DFT results

At the r2SCAN+rVV10 level, Ge2Na3NpTe6 [C2/m, monoclinic] shows an EFG V_zz (Ge) of -0.98 ×10²¹ V/m², a η_Q(Ge) of 0.00, a modulus of the germanium nuclear quadrupole coupling e²Qq/h of 4.64 MHz and a highest pure quadrupole resonance frequency of germanium of 0.774 MHz.

According to r2SCAN meta-GGA, CoNiRuTa [Pmmm, orthorhombic] has a modulus of rigidity of 118 GPa, a Young's modulus (Y) of 303 GPa, a Poisson's ratio σ of 0.29, a density ρ of 12.8 g/cm^3, a B of 235 GPa and an A_U of 0.93.

According to r2SCAN meta-GGA, BSc3Sn [Pm-3m, cubic] has a Sc–B nearest-neighbor distance of 2.32 Å and a Sc–Sn nearest-neighbor distance of 3.29 Å.

According to r2SCAN+rVV10, AgBaBi [P-6m2, hexagonal] has an optical dielectric constant (real part, 633 nm) of 16 and a dielectric loss factor ε″ at 633 nm wavelength of 26.

According to r2SCAN+rVV10, F7RbSb2 [P2_1/c, monoclinic] has a hole DOS mass m_dh of 5.8 m_0, an effective density of states in the valence band at 300 K of 3.5e+20 cm⁻³ and an energy spacing of the two uppermost valence bands of 0.00 eV.

At the r2SCAN meta-GGA level, Cu2Si2Sm [I4/mmm, tetragonal] shows an average Bader charge of Sm of 1.55 e, an average Bader charge of Cu of -0.30 e and an average Bader charge of Si of -0.47 e.

At the r2SCAN+rVV10 shifted to the HSE06 gap level, AuBr4Cs5 [I4/mmm, tetragonal] shows a n(E ⊥ c) at 589 nm of 1.81 and a refractive index n in the crystallographic c direction at λ = 589 nm of 1.78.

According to r2SCAN meta-GGA, Mo3NbTa4 [Pmmm, orthorhombic] has a Ta-5d N(E_F) per eV per Ta atom of 0.65, a Nb-4d N(E_F) per eV per Nb atom of 1.34 and a Mo-4d N(E_F) per eV per Mo atom of 0.80.

According to r2SCAN meta-GGA, InNiSc [Pmma, orthorhombic] has a worst-axis ρ_0λ of 31.3 ×10⁻¹⁶ Ω m².

At the r2SCAN+rVV10 level, Ca2GaScTe5 [Cmc2_1, orthorhombic] shows a Ga–Te nearest-neighbor distance of 2.55 Å, a Sc–Te nearest-neighbor distance of 2.88 Å and a Ca–Te nearest-neighbor distance of 3.18 Å.

At the r2SCAN meta-GGA level, B2 HgMg shows a Mg–Hg nearest-neighbor distance of 2.99 Å.

According to r2SCAN meta-GGA, AuIn2Na3 [Fd-3m, cubic] has an Au-5d N(E_F) per eV per Au atom of 0.091, an In-5s N(E_F) per eV per In atom of 0.15 and an In-5p N(E_F) per eV per In atom of 0.70.

According to r2SCAN meta-GGA, Cr3S8Sn [R-3m, rhombohedral] has an intraband plasma frequency of 1.83 eV, a r.m.s. Fermi speed of 2.14 ×10⁵ m/s, a bulk resistivity × electron mean free path of 35.6 ×10⁻¹⁶ Ω m², an ω_p,min of 1.54 eV, a maximum plasma energy ħω_p of 1.95 eV and a resistivity scaling figure of merit ρλ for the best axis of 31.8 ×10⁻¹⁶ Ω m².

At the r2SCAN+U level, CaO8P2SrV [P-1, triclinic] shows an EFG V_zz (Sr) of 6.09 ×10²¹ V/m², a η_Q(Sr) of 0.97, a modulus of the strontium nuclear quadrupole coupling e²Qq/h of 44.9 MHz, a highest pure quadrupole resonance frequency of strontium of 6.88 MHz, an EFG V_zz (Ca) of -2.41 ×10²¹ V/m² and a η_Q(Ca) of 0.29.

According to r2SCAN meta-GGA, SrRhPdSb2 [P4/nmm] has an imaginary dielectric function ε_2 (interband only) at 0.5 eV of 62, an imaginary dielectric function ε_2 (interband only) at 0.75 eV of 36, an imaginary dielectric function ε_2 (interband only) at 1 eV of 29, an imaginary dielectric function ε_2 (interband only) at 1.25 eV of 19, an imaginary dielectric function ε_2 (interband only) at 1.5 eV of 13 and an imaginary dielectric function ε_2 (interband only) at 2 eV of 5.8.

At the r2SCAN meta-GGA level, Au5Ba2In3 [Ibam, orthorhombic] shows an atomic volume of 26 Å³/atom.

At the r2SCAN meta-GGA level, Co2RhTa [P4/mmm, tetragonal] shows a modulus of rigidity of 106 GPa, a Young's modulus (Y) of 274 GPa, a Poisson's ratio σ of 0.30, a density ρ of 12.9 g/cm^3, a B of 216 GPa and an A_U of 1.8.

According to r2SCAN meta-GGA, potassium metatitanate [Cmcm, orthorhombic] has an EFG V_zz (K) of -1.84 ×10²¹ V/m², a η_Q(K) of 0.30, a modulus of the potassium nuclear quadrupole coupling e²Qq/h of 2.68 MHz, a highest pure quadrupole resonance frequency of potassium of 1.36 MHz, an EFG V_zz (Ti) of 1.75 ×10²¹ V/m² and a η_Q(Ti) of 0.63.

According to r2SCAN meta-GGA, CuNb2Pd [P4/mmm, tetragonal] has a worst-axis ρ_0λ of 12.5 ×10⁻¹⁶ Ω m².

At the r2SCAN meta-GGA level, AgCrFO3 [C2/m, monoclinic] shows an EFG V_zz (F) of 10.2 ×10²¹ V/m² and a η_Q(F) of 0.07.

According to r2SCAN meta-GGA, CoRh2Zn [Fm-3m, cubic] has a Co–Rh nearest-neighbor distance of 2.58 Å and a Rh–Zn nearest-neighbor distance of 2.58 Å.

According to r2SCAN meta-GGA, MnP2SrW [I-4m2, tetragonal] has a CIE L* of 70, a CIELAB a* of -2, a CIELAB b* of 3 and a C* of 4.

According to r2SCAN+rVV10, CsCuSe4 [P212121] has a number of electrons in occupied 5p states per Cs atom of 6.0, an occupied Cs 5p band centre relative to the VBM of -8.27 eV, a number of electrons in occupied 3d states per Cu atom of 9.7, an occupied Cu 3d band centre relative to the VBM of -1.77 eV, a number of electrons in occupied 4p states per Se atom of 4.4 and an occupied Se 4p band centre relative to the VBM of -3.04 eV.

At the r2SCAN meta-GGA level, Al4AuGdGe2 [R-3m, rhombohedral] shows a fractional change in magnetic moment per fractional change in volume of 0.04 and a B of 91.0 GPa.

According to r2SCAN meta-GGA, FeIr3 [I4/mmm] has a number of electrons in occupied 3d states per Fe atom of 6.5, a centre of gravity of the occupied Fe 3d states with respect to the Fermi energy of -3.48 eV, a number of electrons in occupied 5d states per Ir atom of 7.9 and a centre of gravity of the occupied Ir 5d states with respect to the Fermi energy of -3.63 eV.

According to r2SCAN meta-GGA, AsAuSb [P2_13, cubic] has an Au–As nearest-neighbor distance of 2.65 Å and a Sb–As nearest-neighbor distance of 2.67 Å.

At the r2SCAN+U level, Ba2FeMgO6 [Fm-3m, cubic] shows a free-carrier plasma energy without interband screening of 1.80 eV, a lowest plasmon energy of 0.95 eV, a width of the transparent window on the high-energy side of the plasmon of 0.00 eV, a fraction of incident sunlight absorbed by an opaque specimen of 74 %, a visible transmittance T_vis at a film thickness of 10 nm of 47 % and an interband ε_2 averaged over 800–2500 nm of 2.0.

According to r2SCAN meta-GGA, CuGaPt2Y [I-4m2, tetragonal] has a number of electrons in occupied 4s states per Ga atom of 1.3, a centre of gravity of the occupied Ga 4s states with respect to the Fermi energy of -6.94 eV, a number of electrons in occupied 4p states per Ga atom of 2.3 and a centre of gravity of the occupied Ga 4p states with respect to the Fermi energy of -3.93 eV.

According to r2SCAN+rVV10, C10H6Cl2N2O2 [P2_1/c, monoclinic] has a density of states effective mass for electrons of 2.6 m_0, a conduction-band effective DOS at 300 K of 1.1e+20 cm⁻³, an energy separation to the next conduction band of 0.00 eV, a hole effective mass m_p* of 3.0 m_0, a hole DOS mass m_dh of 5.3 m_0 and an effective density of states in the valence band at 300 K of 3.1e+20 cm⁻³.

At the r2SCAN meta-GGA level, Pt5GeSb [P4/mmm] shows a number of electrons in occupied 5s states per Sb atom of 1.5, a centre of gravity of the occupied Sb 5s states with respect to the Fermi energy of -11.02 eV, a number of electrons in occupied 5p states per Sb atom of 3.2 and a centre of gravity of the occupied Sb 5p states with respect to the Fermi energy of -5.05 eV.

According to r2SCAN meta-GGA, HgCd2 [I4/mmm] has a closest Cd–Cd contact distance of 2.87 Å and a Hg–Cd nearest-neighbor distance of 2.88 Å.

At the r2SCAN+rVV10 level, AcLa2Na3Se6 [C2/m, monoclinic] shows a formation energy from the elements of -2.0 eV/atom.